First-principles data

Q: What does r²SCAN give for tetragonal BaMgGaSn$_{2}$ (No. 119)?
A: The volume is 28.6 Å³/atom.

Q: What does r²SCAN give for the neutral Hg vacancy (next to 2 S and 2 Se) in triclinic Hg$_{2}$Zn$_{5}$S$_{6}$Se (No. 1) (simulation box of 28 atoms)?
A: The mean outward shift of the defect site's first shell of neighbours is -0.405 Å and the largest shift of a host atom is 0.860 Å.

Task: estimate the BEEF-vdW result for the (110) face of tetragonal Sc$_{5}$Ir$_{4}$Pd (No. 123) (6.7 Å slab) (remark: doubtful: it includes the strain energy of another functional's geometry).
Answer: surface energy 1.73 J/m2

Q: What does HSE06 give for monoclinic Cs$_{2}$BaCd$_{2}$Se$_{4}$ (No. 12)?
A: The formation energy is -1.33 eV/atom.

Q: What does HSE06 give for the (010) surface of Ag2PdF4 (P21/c) (13.1 Å film)?
A: The ionization energy is 7.07 eV.

Task: estimate the vdW-DF result for monoclinic NiAg$_{2}$CuO$_{4}$ (No. 10).
Answer: density of states within about 0.4 eV of the Fermi level 0.592 states/eV per atom

Task: estimate the r²SCAN result for the (110) face of fluorite-type PtSn$_{2}$ (4.6 Å slab).
Answer: density of states within about 0.2 eV of the Fermi level 0.601 states/eV per atom

Q: What does PBEsol give for SrVSbO6 (Cm)?
A: The formation energy is -2.24 eV/atom.

Task: estimate the r²SCAN result for a (0001) surface slab of Rh (~13 Å thick, outermost Rh replaced by Ni).
Answer: density of states within about 0.2 eV of the Fermi level 1.258 states/eV per atom, spin polarisation near the Fermi level -11.06 % and largest spin moment on one atom 1.030 μB

Task: estimate the HSE06 result for HfZr3Nb (P-1).
Answer: computed band gap 0.00 eV

Task: estimate the BEEF-vdW result for CrB-type TaB.
Answer: density of states within about 0.2 eV of the Fermi level 0.223 states/eV per atom

Q: What does r²SCAN give for cubic Ni$_{6}$InGaN (No. 216)?
A: The density of states within about 0.4 eV of the Fermi level is 0.597 states/eV per atom and the energy of mixing from Ni6In2N and Ni6Ga2N in the Fm-3m structure is 16.79 meV/atom.

Q: What does PBEsol+DMFT give for tetragonal Fe$_{8}$Co$_{2}$Pd$_{4}$CuNi (No. 139)?
A: The largest lasting moment of a d shell in the paramagnet is 2.362 μB and the largest instantaneous moment of a d shell is 2.663 μB.

Task: estimate the EAM (force field) result for the (001) face of orthorhombic TaPt$_{2}$ (No. 62) (17.0 Å slab).
Answer: surface energy 2.25 J/m2

Q: What does HSE06 give for MoSi3C4 (Pmm2)?
A: The density of states within about 0.4 eV of the Fermi level is 0.177 states/eV per atom.

Q: What does PBEsol give for a Sr substitutional on Ti in LiNbO3-type MgTiO$_{3}$ (1-in-8 replacement)?
A: The net spin moment of the cell is 2 μB and the largest spin moment on one atom is 0.394 μB.

Q: What does r²SCAN give for cubic Ge$_{7}$C (No. 215)?
A: The volume is 19.8 Å³/atom.

Task: estimate the vdW-DF-cx result for a (110) surface slab of LaCu$_{2}$ (~13 Å thick, outermost Cu replaced by Ge).
Answer: density of states within about 0.2 eV of the Fermi level 0.710 states/eV per atom

Q: What does r²SCAN give for monoclinic Si$_{8}$Ge$_{3}$C$_{3}$Sn$_{2}$ (No. 6)?
A: The density is 4.146 g/cm³, the mean distance to the nearest neighbour is 2.144 Å, the lattice constant a is 6.452 Å, the lattice constant b is 3.662 Å, the lattice constant c is 12.31 Å and the β of the conventional cell is 99.60 °.

Q: What does LDA give for a neutral N interstitial in Hf3Zr4TiN8 (Cm) (48-atom cell, from the pure elements) (remark: doubtful: it includes the strain energy of another functional's geometry)?
A: The formation energy is 1.38 eV.

Q: What does HSE06 give for the (110) surface of Ga2GeSe (I-42d) (6.1 Å film)?
A: The computed smallest direct gap is 0.842 eV.

Q: What does r²SCAN give for the (11-20) face of rhombohedral BaIrIn$_{2}$ (No. 160) (7.0 Å slab)?
A: The mean distance to the nearest neighbour is 2.791 Å, the distance between the film's outermost nuclei is 5.814 Å and the shortest distance between two atoms is 2.638 Å.

Q: What does HSE06 give for monoclinic CaIn$_{3}$Bi$_{2}$ (No. 15)?
A: The computed band gap is 0.00 eV.

Task: estimate the HISS result for ZrAg5 (P4/mmm).
Answer: computed band gap 0.00 eV